{"compound": "MgZn2Ge6As8", "space_group": "P4332", "system": "neutral Zn vacancy", "method": "DFT (r2SCAN)", "change in total cell magnetization due to one vacancy [μB]": 2}